r2SCAN+SOC run on HfTaSe (P4/nmm) finished: density of states N(E) averaged over approximately E_F ± 0.4 eV = 0.559 states/eV per atom
LDA run on HfZrSbAs (P-3m1), P substituting for As (P(As)) (next to 6 Zr), 1 in 8 finished: density of states N(E) averaged over approximately E_F ± 0.4 eV = 0.314 states/eV per atom
r2SCAN run on Sc6RuCo (I4/mmm), neutral vacant Co site (Va(Co)), 32-atom cell finished: density of states N(E) averaged over approximately E_F ± 0.4 eV = 0.853 states/eV per atom, spin polarisation in the vicinity of the Fermi level = 31.59 %, largest local magnetic moment (spin contribution) = 1.225 μB
AM05 run on Re3P4 (P-1), Fe substituting for Re (Fe(Re)) (11-fold site), 1 in 15 finished: density of states N(E) averaged over approximately E_F ± 0.4 eV = 0.426 states/eV per atom
PBEsol run on Ni24CrGe11 (P-62m) finished: density of states N(E) averaged over approximately E_F ± 0.4 eV = 0.655 states/eV per atom, spin polarisation in the vicinity of the Fermi level = 12.16 %, largest local magnetic moment (spin contribution) = 2.302 μB
HSE06 run on Co4PtNiAl2 (C2/m) finished: density of states N(E) averaged over approximately E_F ± 0.4 eV = 0.335 states/eV per atom, spin polarisation in the vicinity of the Fermi level = -22.10 %, largest local magnetic moment (spin contribution) = 2.065 μB
HSE06 run on Rh3CuAl4 (Pmmm), Li substituting for Cu (Li(Cu)), 1 in 4 finished: density of states N(E) averaged over approximately E_F ± 0.4 eV = 0.282 states/eV per atom
mBEEF run on K3Ta2PbO9 (P-3m1) finished: density of states N(E) averaged over approximately E_F ± 0.4 eV = 0.477 states/eV per atom